First-principles data

Calculations on Cd incorporated on the Hg sublattice in Hg₂NiTeO₆ (R3̄) (1 out of 8) with SOGGA (remark: not the ground state) yield a cell spin magnetic moment of 8.03 Bohr magnetons and a highest spin magnetic moment among all atomic sites of 1.563 Bohr magnetons.

Calculations on N incorporated on the C sublattice in LiCO₂ (P2₁/c) (1 out of 8) with vdW-DF-cx yield a cell spin magnetic moment of 1 Bohr magnetons and a highest spin magnetic moment among all atomic sites of 0.261 Bohr magnetons.